Calculated properties

Crystal  Case  Method  Remark  Height relative to the topmost heavy atom of the surface before adsorption [Å]
β-Si3N4(0001) with 6.0 NH2 and 6.0 NH per nm²  Cl atom (in Cl5H5HfN3Si2; bonded to Si; Cl-Si 2.04 Å; one of 4 alike) of the adsorbed product of the step Hf-N-H* + Si2Cl6 → Hf-N-Si(SiCl3)Cl2* + HCl (earlier: HfCl4 binds at N-H and loses Cl as HCl, then NH3 replaces the grafted group's Cl with NH2, releasing HCl (three times); SiCl3 = trichlorosilyl), coverage 0.67 per nm²  r²SCAN+rVV10  the product may have lower forms  5.2